Computed values

## LiGeP (R3m)
hybrid DFT (HSE06) results
calculated E_g: 0.74 eV